Computed values

r2SCAN run on Na2ZnS2 (space group Ibam), (211) surface finished: surface energy = 0.41 J/m2
r2SCAN run on Zr6ON2 (112) (space group Pnnm) finished: surface energy = 1.88 J/m2
r2SCAN run on BaLaMgRuO6 (211) (space group F-43m) (remark: perhaps lowered by a distortion) finished: surface energy = 1.41 J/m2
Boltzmann equation in r2SCAN+rVV10 run on ThSe2 (space group Pnma) finished: share of the lattice thermal conductivity that is tunnelling between modes at 300 K by the Boltzmann equation in r2SCAN = 8.95 %, ratio of the best direction's lattice thermal conductivity to the worst's at 300 K by the Boltzmann equation in r2SCAN = 1.18, lattice thermal conductivity in its worst direction at 300 K by the Boltzmann equation in r2SCAN = 1.53 W/(m K), mean width of the phonons, as a share of their frequency, at 300 K by the Boltzmann equation in r2SCAN = 2.04 %, mean lattice thermal conductivity at 300 K by the Boltzmann equation in r2SCAN = 1.64 W/(m K)
r2SCAN run on LuYO3 (space group P63/mmc) finished: volume = 14.6 Å³/atom
r2SCAN run on Ti2Nb2C3 (101) (space group C2/m) finished: work function = 4.16 eV
Boltzmann equation in r2SCAN run on AlSiP (space group R3m) finished: share of the lattice thermal conductivity that is tunnelling between modes at 300 K by the Boltzmann equation in r2SCAN = 0.12 %, ratio of the best direction's lattice thermal conductivity to the worst's at 300 K by the Boltzmann equation in r2SCAN = 1.31, lattice thermal conductivity in its worst direction at 300 K by the Boltzmann equation in r2SCAN = 68.78 W/(m K), mean width of the phonons, as a share of their frequency, at 300 K by the Boltzmann equation in r2SCAN = 0.30 %, mean lattice thermal conductivity in r2SCAN at 300 K = 83.02 W/(m K)
r2SCAN run on GdPt2Ga2 (space group P4/nmm) finished: density = 12.36 g/cm³, energy above competing phases = -27 meV/atom, cohesive energy = 5.23 eV/atom, states at Fermi level = 0.54 per eV per atom
PBEsol run on Zr5AlSn2 (321) (space group I4/mcm) finished: work function = 3.87 eV
PBEsol run on Sc4CSb2 (space group I4/mmm), wavelength: 633, thickness: 10 finished: least plasma energy over polarisations = 2.71 eV, ratio of the second-greatest to the greatest of the three principal plasma energies = 1, reflectance at 633 nm = 35 %, plasmonic quality −ε1/ε2 at 633 nm = 0.00, lightness L* = 69, redness a* = -3
r2SCAN run on VMoB2 (113) (space group Amm2) finished: surface energy = 3.55 J/m2
r2SCAN run on MgZr5Ru6 (space group P-3m1) finished: shear modulus = 85 GPa, Young's modulus = 222 GPa
r2SCAN run on Sc2RuAl3 (space group P63/mmc) finished: ratio of the second-greatest to the greatest of the three principal plasma energies = 0.90, share of sunlight that a flat surface absorbs = 43 %, transmittance of daylight through a film 10 nm thick = 22 %, plasmonic quality −ε1/ε2 at 633 nm = 0.03, reflectance at 633 nm = 57 %, contrast of the reflectance between polarisations at 633 nm = 5 points
r2SCAN run on SrCa2WN4 (space group Pbca) finished: bulk modulus = 79 GPa
Boltzmann equation in the hybrid HSE06 run on B1 cadmium monoxide, temperature: 300 finished: mean lattice thermal conductivity at 300 K by the Boltzmann equation in HSE06 = 9.77 W/(m K), lattice thermal conductivity in its worst direction at 300 K by the Boltzmann equation in HSE06 = 9.77 W/(m K), ratio of the best direction's lattice thermal conductivity to the worst's at 300 K by the Boltzmann equation in HSE06 = 1.00, mean width of the phonons, as a share of their frequency, at 300 K by the Boltzmann equation in HSE06 = 6.33 %, share of the lattice thermal conductivity that is tunnelling between modes at 300 K by the Boltzmann equation in HSE06 = 2.48 %
r2SCAN run on beta-manganese monoboride (110) finished: surface energy = 2.82 J/m2